Computed values

When CsTiO6Cl in P312, no. 149 (+2.4% (0001) biaxial strain) is calculated with DFT (PBEsol), the energy relative to the unstrained cell is 12.78 meV/atom and the mean in-plane stress, positive in tension is 5.435 GPa. We ran PET-OMat-S (machine-learned potential) on L10 AuCu (+2% axial strain in the [110] direction) and found that its energy relative to the unstrained cell is 0.881 meV/atom and its uniaxial stress, positive in tension is 0.885 GPa. We ran DFT (LDA) on TiSiC2 in P-4m2, no. 115 (-0.5% axial strain in the [110] direction) and found that its energy relative to the unstrained cell is 0.095 meV/atom and its uniaxial stress, positive in tension is -0.368 GPa. We ran DFT (PBEsol) on CsK2RbAu2P2 in Pm (-1% biaxial strain in the (001) plane) and found that its energy relative to the unstrained cell is 0.412 meV/atom and its mean in-plane stress, positive in tension is -0.224 GPa. When CuAlTe2 in I-42d, no. 122 (+1.5% (100) biaxial strain) is calculated with DFT (PBEsol), the energy relative to the unstrained cell is 2.644 meV/atom and the mean in-plane stress, positive in tension is 1.040 GPa. We ran MEAM (force field) on B19 VPt (+4.5% axial strain in the [001] direction) and found that its energy relative to the unstrained cell is 22.97 meV/atom and its uniaxial stress, positive in tension is 9.968 GPa. We ran PET-OMAD-S (machine-learned potential) on CdIn2SiO6 in R3, no. 146 (+1.5% (0001) biaxial strain) and found that its energy relative to the unstrained cell is 5.424 meV/atom and its mean in-plane stress, positive in tension is 5.248 GPa. When In2Bi2Se5 in P-3m1, no. 164 (-1.5% (0001) biaxial strain) is calculated with rVV10, the energy relative to the unstrained cell is 3.126 meV/atom and the mean in-plane stress, positive in tension is -1.101 GPa. When CaCuTeF in P4/nmm, no. 129 (+1.5% biaxial strain parallel to (001), zero out-of-plane strain) is calculated with DFT (r2SCAN), the energy relative to the unstrained cell is 3.901 meV/atom and the mean in-plane stress, positive in tension is 2.128 GPa. We ran r²SCAN+rVV10 on hexagonal BN (+1.5% axial strain in the [1-100] direction) and found that its energy relative to the unstrained cell is 5.378 meV/atom and its uniaxial stress, positive in tension is 12.92 GPa. When MgCO3 in P321, no. 150 (+2% strain along [0001], no Poisson relaxation) is calculated with DFT (PBEsol), the energy relative to the unstrained cell is 1.508 meV/atom and the uniaxial stress, positive in tension is 3.083 GPa. When InGaBP3 in P63mc, no. 186 (-2% (0001) biaxial strain) is calculated with PET-OMAD-S (machine-learned potential), the energy relative to the unstrained cell is 7.876 meV/atom and the mean in-plane stress, positive in tension is -3.456 GPa. When MgCd2HgSe4 in I-42m, no. 121 (+2.4% biaxial strain parallel to (001), zero out-of-plane strain) is calculated with OFR2, the energy relative to the unstrained cell is 9.360 meV/atom and the mean in-plane stress, positive in tension is 2.378 GPa. We ran PET-MAD-S 1.6 (machine-learned potential) on Al2Se5 in I4/m, no. 87 (-2% axial strain in the [100] direction) and found that its energy relative to the unstrained cell is 1.689 meV/atom and its uniaxial stress, positive in tension is -1.074 GPa. We ran PET-OMat-S+D3(BJ) (machine-learned potential) on 2H-SnS2 in P-3m1, no. 164 ([0001], [11-20] shear strain component = +3.6%) and found that its energy relative to the unstrained cell is 0.639 meV/atom and its shear stress is 0.242 GPa. We ran GFN1-xTB (tight binding) on Ti2Ge5C7 in R3m, no. 160 (+2.4% (0001) biaxial strain) and found that its energy relative to the unstrained cell is 14.17 meV/atom and its mean in-plane stress, positive in tension is 7.485 GPa. When Ba2ScBiO6 in R-3, no. 148 (+2% (0001) biaxial strain) is calculated with DFT (PBEsol), the energy relative to the unstrained cell is 9.421 meV/atom and the mean in-plane stress, positive in tension is 5.080 GPa. We ran MACE-MPA-0 (machine-learned potential) on HfFe4Pd in F-43m (+4.5% shear strain between [110] and [001]) and found that its energy relative to the unstrained cell is 8.336 meV/atom and its shear stress is 4.283 GPa. When FeB-type TiSi (+1.6% (100) biaxial strain) is calculated with PET-MAD-S 1.6 (machine-learned potential), the energy relative to the unstrained cell is 6.622 meV/atom and the mean in-plane stress, positive in tension is 4.362 GPa. We ran SevenNet-l3i5+D3(BJ) (machine-learned potential) on In2Ga4PAs5 in Pmm2, no. 25 (-3.6% strain along [001], no Poisson relaxation) and found that its energy relative to the unstrained cell is 8.721 meV/atom and its uniaxial stress, positive in tension is -3.219 GPa. When RbPtO6Cl in P312, no. 149 (-1% axial strain in the [0001] direction) is calculated with optB88-vdW, the energy relative to the unstrained cell is 0.294 meV/atom and the uniaxial stress, positive in tension is -0.633 GPa. When Ba3SrAg4Se6 in Cm (-1% biaxial strain in the (100) plane) is calculated with DFT (r2SCAN), the energy relative to the unstrained cell is 1.467 meV/atom and the mean in-plane stress, positive in tension is -0.857 GPa. We ran DFT (PBEsol) on In3BN3P in P3m1 (+2% biaxial strain in the (11-20) plane, other dimensions held) and found that its energy relative to the unstrained cell is 11.77 meV/atom and its mean in-plane stress, positive in tension is 6.156 GPa. When In3GaSbAs3 in Amm2, no. 38 (+1.2% (100) biaxial strain) is calculated with DFT (PBEsol), the energy relative to the unstrained cell is 2.544 meV/atom and the mean in-plane stress, positive in tension is 1.227 GPa.